r2SCAN with independent particles and HSE06's gap, at 589 nm gives SrGeTeO6 (space group P312) a birefringence Δn at 589 nm for a photon energy below the direct gap of 0.047 and an index of refraction at λ = 589 nm (if hν is below the direct bandgap) of 1.79. phonons at Γ and the response to a field (r2SCAN) predicts that chalcopyrite zinc germanium arsenide has a static dielectric constant used in AMSET of 15.1 and an effective polar optical phonon energy ħω_po of 33 meV.